Calculated properties

PbZrN₂ (space group R3̄m, #166)
functional: LDA
elastic stiffness constant C33: 340.2 GPa
elastic stiffness constant C44: 91.09 GPa
polycrystalline Poisson's ratio ν (Hill average): 0.242
isotropic aggregate VP: 5.772 km s⁻¹
vt (polycrystal): 3.368 km s⁻¹
θD from the mean sound velocity: 457.7 K

Hg₂SnSiP₄ (space group I4̄, #82), fixed Hg₂GeSiP₄ cell
functional: PBEsol
elastic stiffness constant C33: 120.9 GPa
elastic stiffness constant C44: 46.95 GPa
polycrystalline Poisson's ratio ν (Hill average): 0.345
isotropic aggregate VP: 4.745 km s⁻¹
vt (polycrystal): 2.307 km s⁻¹
θD from the mean sound velocity: 277.4 K

Ti₂Ni₄CdGa (space group P4/mmm, #123)
functional: PBEsol
elastic stiffness constant C33: 172.6 GPa
elastic stiffness constant C44: 60.68 GPa
polycrystalline Poisson's ratio ν (Hill average): 0.387
isotropic aggregate VP: 5.179 km s⁻¹
vt (polycrystal): 2.221 km s⁻¹
θD from the mean sound velocity: 317.4 K

Sc3As2S (space group P-3m1)
functional: PBEsol
elastic stiffness constant C33: 158.0 GPa
elastic stiffness constant C44: 81.25 GPa
polycrystalline Poisson's ratio ν (Hill average): 0.230
isotropic aggregate VP: 6.246 km s⁻¹
vt (polycrystal): 3.699 km s⁻¹
θD from the mean sound velocity: 457.4 K

HfMn₂As₂ (space group I4/mmm, #139)
functional: r²SCAN
elastic stiffness constant C33: 288.1 GPa
elastic stiffness constant C44: 62.41 GPa
polycrystalline Poisson's ratio ν (Hill average): 0.350
isotropic aggregate VP: 5.134 km s⁻¹
vt (polycrystal): 2.468 km s⁻¹
θD from the mean sound velocity: 336.9 K

TaW₆Al (space group R3̄m, #166)
functional: PBEsol
elastic stiffness constant C33: 458.2 GPa
elastic stiffness constant C44: 93.70 GPa
polycrystalline Poisson's ratio ν (Hill average): 0.326
isotropic aggregate VP: 4.932 km s⁻¹
vt (polycrystal): 2.509 km s⁻¹
θD from the mean sound velocity: 333.9 K

YScSb (space group I4/mmm)
functional: PBEsol
elastic stiffness constant C33: 147.3 GPa
elastic stiffness constant C44: 41.43 GPa
polycrystalline Poisson's ratio ν (Hill average): 0.264
isotropic aggregate VP: 4.807 km s⁻¹
vt (polycrystal): 2.724 km s⁻¹
θD from the mean sound velocity: 309.1 K

Ba₂Pt₂Pd₂As₃ (space group I4̄m2, #119)
functional: PBEsol
elastic stiffness constant C33: 167.1 GPa
elastic stiffness constant C44: 39.21 GPa
polycrystalline Poisson's ratio ν (Hill average): 0.333
isotropic aggregate VP: 3.987 km s⁻¹
vt (polycrystal): 1.995 km s⁻¹
θD from the mean sound velocity: 239.9 K

Mg₃Zn₃Se₅Te (space group P3m1, #156)
functional: r²SCAN
elastic stiffness constant C33: 97.05 GPa
elastic stiffness constant C44: 17.77 GPa
polycrystalline Poisson's ratio ν (Hill average): 0.325
isotropic aggregate VP: 4.370 km s⁻¹
vt (polycrystal): 2.228 km s⁻¹
θD from the mean sound velocity: 252.7 K

AlGaN2 (space group P3m1)
functional: PBEsol
elastic stiffness constant C33: 377.4 GPa
elastic stiffness constant C44: 99.21 GPa
polycrystalline Poisson's ratio ν (Hill average): 0.257
calculated Vickers hardness (empirical relation): 17.11 GPa
isotropic aggregate VP: 8.552 km s⁻¹
vt (polycrystal): 4.888 km s⁻¹

Ti6C (space group P-31m)
functional: HSE06
elastic stiffness constant C33: 299.3 GPa
elastic stiffness constant C44: 89.35 GPa
polycrystalline Poisson's ratio ν (Hill average): 0.228
isotropic aggregate VP: 7.714 km s⁻¹
vt (polycrystal): 4.577 km s⁻¹
θD from the mean sound velocity: 603.7 K

Hg₂SiSe₄ (space group I4̄2m, #121)
functional: HSE06
elastic stiffness constant C33: 45.51 GPa
elastic stiffness constant C44: 22.60 GPa
polycrystalline Poisson's ratio ν (Hill average): 0.290
isotropic aggregate VP: 2.844 km s⁻¹
vt (polycrystal): 1.547 km s⁻¹
θD from the mean sound velocity: 168.5 K

Ti₄C₂PSe (space group P6̄m2, #187)
functional: PBEsol
elastic stiffness constant C33: 360.6 GPa
elastic stiffness constant C44: 174.3 GPa
polycrystalline Poisson's ratio ν (Hill average): 0.213
isotropic aggregate VP: 8.296 km s⁻¹
vt (polycrystal): 5.008 km s⁻¹
θD from the mean sound velocity: 707.9 K

ZnSnF₆ (space group R3̄, #148)
functional: PBEsol
elastic stiffness constant C33: 77.50 GPa
elastic stiffness constant C44: 39.08 GPa
polycrystalline Poisson's ratio ν (Hill average): 0.106
isotropic aggregate VP: 3.505 km s⁻¹
vt (polycrystal): 2.327 km s⁻¹
θD from the mean sound velocity: 317.9 K

Hf2PtS6 (space group R-3), on the lattice of Hf2PtSe6
functional: rev-vdW-DF2
elastic stiffness constant C33: 5.21 GPa
elastic stiffness constant C44: 3.99 GPa
polycrystalline Poisson's ratio ν (Hill average): 0.169

Sr₂AgO₂I (space group R3̄m, #166)
functional: PBEsol
elastic stiffness constant C33: 83.57 GPa
elastic stiffness constant C44: 14.76 GPa
polycrystalline Poisson's ratio ν (Hill average): 0.336
isotropic aggregate VP: 3.832 km s⁻¹
vt (polycrystal): 1.905 km s⁻¹
θD from the mean sound velocity: 220.0 K

Hf₂TaB₆ (space group P6/mmm, #191)
functional: r²SCAN
elastic stiffness constant C33: 446.9 GPa
elastic stiffness constant C44: 256.1 GPa
polycrystalline Poisson's ratio ν (Hill average): 0.171
isotropic aggregate VP: 7.151 km s⁻¹
vt (polycrystal): 4.503 km s⁻¹
θD from the mean sound velocity: 694.7 K

CsYbS₂ (space group P6₃/mmc, #194)
functional: PBEsol
elastic stiffness constant C33: 97.95 GPa
elastic stiffness constant C44: 27.36 GPa
polycrystalline Poisson's ratio ν (Hill average): 0.249
isotropic aggregate VP: 3.897 km s⁻¹
vt (polycrystal): 2.252 km s⁻¹
θD from the mean sound velocity: 248.4 K

Ru2MoNiAl4 (space group P4mm)
functional: PBEsol
elastic stiffness constant C33: 277.8 GPa
elastic stiffness constant C44: 126.4 GPa
polycrystalline Poisson's ratio ν (Hill average): 0.305
isotropic aggregate VP: 6.559 km s⁻¹
vt (polycrystal): 3.476 km s⁻¹
θD from the mean sound velocity: 488.5 K

Ga₂CuAgO₄ (space group P6̄m2, #187)
functional: r²SCAN
elastic stiffness constant C33: 485.5 GPa
elastic stiffness constant C44: 21.32 GPa
polycrystalline Poisson's ratio ν (Hill average): 0.347

HfTiAl (space group P6₃/mmc, #194)
functional: r²SCAN
elastic stiffness constant C33: 257.0 GPa
elastic stiffness constant C44: 63.92 GPa
polycrystalline Poisson's ratio ν (Hill average): 0.279
isotropic aggregate VP: 5.122 km s⁻¹
vt (polycrystal): 2.836 km s⁻¹
θD from the mean sound velocity: 357.5 K

Ir₄Mg₃Si (space group I4/mmm, #139), fixed Ir₄Zn₃Si cell
functional: r²SCAN
elastic stiffness constant C33: 377.3 GPa
elastic stiffness constant C44: 130.4 GPa
polycrystalline Poisson's ratio ν (Hill average): 0.276
isotropic aggregate VP: 5.525 km s⁻¹
vt (polycrystal): 3.075 km s⁻¹
θD from the mean sound velocity: 430.6 K

SiAs (space group R3m, #160), fixed SiP cell
functional: rVV10
elastic stiffness constant C33: 74.17 GPa
elastic stiffness constant C44: 15.80 GPa
polycrystalline Poisson's ratio ν (Hill average): 0.280

SrMgCdSi2 (space group P42/mmc)
functional: PBEsol
elastic stiffness constant C33: 104.3 GPa
elastic stiffness constant C44: 29.96 GPa
polycrystalline Poisson's ratio ν (Hill average): 0.266
isotropic aggregate VP: 4.869 km s⁻¹
vt (polycrystal): 2.748 km s⁻¹
θD from the mean sound velocity: 325.4 K

CoPd₃Sn₄ (space group P3̄m1, #164)
functional: r²SCAN
elastic stiffness constant C33: 212.2 GPa
elastic stiffness constant C44: 68.93 GPa
polycrystalline Poisson's ratio ν (Hill average): 0.337
isotropic aggregate VP: 4.447 km s⁻¹

Ba₂RuZnN (space group P4/mmm, #123)
functional: LDA
elastic stiffness constant C33: 312.7 GPa
elastic stiffness constant C44: 23.10 GPa
polycrystalline Poisson's ratio ν (Hill average): 0.294
isotropic aggregate VP: 4.254 km s⁻¹
vt (polycrystal): 2.296 km s⁻¹
θD from the mean sound velocity: 266.2 K

ScHfBi (space group P4/nmm, #129)
functional: PBEsol
elastic stiffness constant C33: 158.6 GPa
elastic stiffness constant C44: 22.55 GPa
polycrystalline Poisson's ratio ν (Hill average): 0.344
isotropic aggregate VP: 3.482 km s⁻¹
vt (polycrystal): 1.700 km s⁻¹
θD from the mean sound velocity: 199.0 K

ScHf2N3 (space group P-3m1)
functional: PBEsol
elastic stiffness constant C33: 464.2 GPa
elastic stiffness constant C44: 196.0 GPa
polycrystalline Poisson's ratio ν (Hill average): 0.218
isotropic aggregate VP: 6.753 km s⁻¹
vt (polycrystal): 4.056 km s⁻¹
θD from the mean sound velocity: 595.2 K

In₂CN₂O₂ (space group P6₃/mmc, #194)
functional: PBEsol
elastic stiffness constant C33: 224.7 GPa
elastic stiffness constant C44: 13.16 GPa
polycrystalline Poisson's ratio ν (Hill average): 0.434
isotropic aggregate VP: 5.398 km s⁻¹
vt (polycrystal): 1.845 km s⁻¹
θD from the mean sound velocity: 269.2 K

Ti₄MgSiC₂ (space group P6̄m2, #187)
functional: PBEsol
elastic stiffness constant C33: 240.0 GPa
elastic stiffness constant C44: 41.11 GPa
polycrystalline Poisson's ratio ν (Hill average): 0.273
isotropic aggregate VP: 7.412 km s⁻¹
vt (polycrystal): 4.144 km s⁻¹
θD from the mean sound velocity: 571.9 K

TiCu₂Al₅ (space group I4/mmm, #139)
functional: r²SCAN
elastic stiffness constant C33: 169.8 GPa
elastic stiffness constant C44: 101.0 GPa
polycrystalline Poisson's ratio ν (Hill average): 0.253
isotropic aggregate VP: 7.024 km s⁻¹
vt (polycrystal): 4.041 km s⁻¹
θD from the mean sound velocity: 551.1 K

ScPt₆Zn (space group P4/mmm, #123)
functional: PBEsol
elastic stiffness constant C33: 331.7 GPa
elastic stiffness constant C44: 127.3 GPa
polycrystalline Poisson's ratio ν (Hill average): 0.314
isotropic aggregate VP: 4.566 km s⁻¹
vt (polycrystal): 2.377 km s⁻¹
θD from the mean sound velocity: 321.3 K